Simulation summary

We ran DFT (r2SCAN) on a Ga atom (with a share of the trapped electrons; neighbours O at 1.89, 2.01 and 2.04 Å; nearest metal Zn at 2.61 Å; 1.65 Å from the defect) at an O vacancy holding one H (charge -1; as H on metal; the missing O was bonded to 1 Ga and 3 Zn; nearest metals Ga at 1.7 Å, Zn at 1.9 Å, Zn at 2.1 Å, Zn at 2.3 Å and Ga at 3.5 Å) in amorphous Ga-Zn oxide (Ga:Zn = 1:2) (remark: a learned potential made the glass; metals trap two of the electrons, and in HSE06 such forms are almost never as stable as charge +1) and found that its ns(defect) − ns(no defect) within the same atom's sphere is 0.14.

We ran DFT (r2SCAN) on a Ga atom (with a share of the trapped electrons; neighbours O at 1.84, 1.92 and 1.95 Å; nearest metal Ga at 2.47 Å; 1.65 Å from the defect) at an O vacancy with one H 2.8 Å away (charge -1; as H on metal; the missing O was bonded to 3 Ga; the metals nearest to the vacant site are Ga at 1.5 Å, Ga at 1.6 Å, Ga at 2.3 Å, Ga at 2.9 Å and Ga at 3.1 Å) in amorphous gallium-zinc oxide (5:1 Ga:Zn) (remark: a learned potential made the glass; metals trap two of the electrons) and found that its ns(defect) − ns(no defect) within the same atom's sphere is 0.10.

We ran DFT (r2SCAN) on a Zn atom (with a share of the trapped electrons; neighbours O at 2.00, 2.08 and 2.18 Å; nearest metal Zn at 2.53 Å; 1.83 Å from the defect) at an O vacancy holding one H (charge -1; as H on metal; the missing O was bonded to 4 Zn; nearest metals Zn at 1.7 Å, Zn at 1.8 Å, Zn at 1.9 Å, Zn at 2.1 Å and Zn at 3.2 Å) in amorphous indium-zinc oxide (1:5 In:Zn) (remark: a learned potential made the glass; it may ionize in a larger cell; metals trap two of the electrons, and in HSE06 such forms are almost never as stable as charge +1) and found that its ns(defect) − ns(no defect) within the same atom's sphere is 0.08.

When an In atom (with a share of the trapped electrons; neighbours O at 2.16, 2.18, 2.25, 2.44 and 2.52 Å; nearest metal In at 3.24 Å; 2.05 Å from the defect) at an O vacancy (charge 0; the missing O was bonded to 4 In; nearest metals In at 1.8 Å, In at 2.0 Å, In at 2.4 Å, In at 2.6 Å and In at 3.3 Å) in amorphous In-Ga oxide (In:Ga = 3:1) is calculated with DFT (r2SCAN) (remark: a learned potential made the glass; it may ionize in a larger cell), the ns(defect) − ns(no defect) within the same atom's sphere is 0.09.

When a Zn atom (with a share of the trapped electrons; neighbours O at 1.92 and 2.05 Å; nearest metal Zn at 2.41 Å; 1.84 Å from the defect) at an O vacancy holding one H (charge -1; as H on metal; the missing O was bonded to 4 Zn; nearest metals Zn at 1.6 Å, Zn at 1.8 Å, Zn at 1.8 Å, Zn at 2.5 Å and Zn at 3.4 Å) in amorphous gallium-zinc oxide (1:5 Ga:Zn) is calculated with DFT (r2SCAN) (remark: a learned potential made the glass; metals trap two of the electrons, and in HSE06 such forms are almost never as stable as charge +1), the ns(defect) − ns(no defect) within the same atom's sphere is 0.16.

We ran DFT (r2SCAN) on an In atom (with a share of the trapped electrons; neighbours O at 2.09, 2.22, 2.24 and 2.27 Å; nearest metal Ga at 2.66 Å; 2.82 Å from the defect) at an O vacancy holding one H (charge -1; as H on metal; the missing O was bonded to 1 In and 2 Ga; nearest metals Ga at 2.0 Å, Ga at 2.2 Å, In at 2.3 Å, In at 2.8 Å and In at 3.5 Å) in amorphous indium-gallium oxide (1:1 In:Ga) (remark: a learned potential made the glass; metals trap two of the electrons, and in HSE06 such forms are almost never as stable as charge +1; includes a lasting rearrangement of the glass) and found that its ns(defect) − ns(no defect) within the same atom's sphere is 0.10.

When a Ga atom (with a share of the trapped electrons; neighbours O at 1.81, 1.88 and 1.89 Å; nearest metal Zn at 2.70 Å; 3.35 Å from the defect) at interstitial H (charge -1; as a hydroxyl; nearest metals Zn at 2.2 Å, Zn at 2.4 Å, Zn at 2.5 Å, In at 3.0 Å and In at 3.1 Å) in amorphous In-Ga-Zn oxide (In:Ga:Zn = 3:2:1) is calculated with DFT (r2SCAN) (remark: a learned potential made the glass; the structure isn't a minimum in HSE06; it may ionize in a larger cell; metals trap two of the electrons, and in HSE06 such forms are almost never as stable as charge +1), the ns(defect) − ns(no defect) within the same atom's sphere is 0.05.

We ran DFT (r2SCAN) on a Ga atom (with a share of the trapped electrons; neighbours O at 1.89, 1.90 and 1.90 Å; nearest metal In at 2.70 Å; 1.47 Å from the defect) at an O vacancy (charge 0; the missing O was bonded to 1 In and 2 Ga; nearest metals Ga at 1.5 Å, In at 1.5 Å, Ga at 2.5 Å, Ga at 3.3 Å and In at 3.4 Å) in amorphous indium-gallium oxide (1:2 In:Ga) (remark: a learned potential made the glass) and found that its ns(defect) − ns(no defect) within the same atom's sphere is 0.09.

We ran DFT (r2SCAN) on a Ga atom (with a share of the trapped electrons; neighbours O at 1.87, 1.91 and 1.95 Å; nearest metal In at 2.63 Å; 1.64 Å from the defect) at an O vacancy with one H 4.0 Å away (charge -1; as H on metal; the missing O was bonded to 2 In and 2 Zn; the metals nearest to the vacant site are Ga at 1.6 Å, In at 1.6 Å, Zn at 2.1 Å, Ga at 3.2 Å and Zn at 3.4 Å) in amorphous 3:1:1 indium-gallium-zinc oxide (remark: a learned potential made the glass; it may ionize in a larger cell; metals trap two of the electrons, and in HSE06 such forms are almost never as stable as charge +1) and found that its ns(defect) − ns(no defect) within the same atom's sphere is 0.11.

When a Zn atom (with a share of the trapped electrons; neighbours O at 2.00, 2.08 and 2.24 Å; nearest metal Zn at 2.44 Å; 1.53 Å from the defect) at an O vacancy (charge 0; the missing O was bonded to 3 Zn; nearest metals Zn at 1.5 Å, Zn at 1.7 Å, Zn at 1.7 Å, Zn at 2.9 Å and Zn at 3.2 Å) in amorphous indium-zinc oxide (1:2 In:Zn) is calculated with DFT (r2SCAN) (remark: a learned potential made the glass), the ns(defect) − ns(no defect) within the same atom's sphere is 0.06.

We ran DFT (r2SCAN) on a Ga atom (with a share of the trapped electrons; neighbours O at 1.87, 1.88 and 1.92 Å; nearest metal Ga at 2.39 Å; 1.69 Å from the defect) at an O vacancy (charge 0; the missing O was bonded to 2 Ga and 1 Zn; nearest metals Ga at 1.7 Å, Ga at 1.7 Å, Zn at 2.8 Å, Ga at 3.2 Å and Ga at 3.3 Å) in amorphous 1:3:2 indium-gallium-zinc oxide (remark: a learned potential made the glass) and found that its ns(defect) − ns(no defect) within the same atom's sphere is 0.10.

When a Ga atom (with a share of the trapped electrons; neighbours O at 1.81, 1.96 and 1.99 Å; nearest metal Ga at 2.59 Å; 1.46 Å from the defect) at an O vacancy with one H 2.8 Å away (charge -1; as H on metal; the missing O was bonded to 2 Ga and 1 Zn; the metals nearest to the vacant site are Ga at 1.5 Å, Ga at 1.5 Å, Zn at 2.6 Å, Ga at 3.5 Å and Zn at 3.5 Å) in amorphous gallium-zinc oxide (2:1 Ga:Zn) is calculated with DFT (r2SCAN) (remark: a learned potential made the glass; metals trap two of the electrons), the ns(defect) − ns(no defect) within the same atom's sphere is 0.08.

We ran DFT (r2SCAN) on a Zn atom (with a share of the trapped electrons; neighbours O at 1.89, 1.96 and 2.49 Å; nearest metal Ga at 2.40 Å; 1.46 Å from the defect) at an O vacancy (charge 0; the missing O was bonded to 1 Ga and 2 Zn; nearest metals Zn at 1.5 Å, Ga at 1.7 Å, Zn at 1.9 Å, Ga at 3.2 Å and In at 3.6 Å) in amorphous 1:4:1 indium-gallium-zinc oxide (remark: a learned potential made the glass; includes a lasting rearrangement of the glass) and found that its ns(defect) − ns(no defect) within the same atom's sphere is 0.17.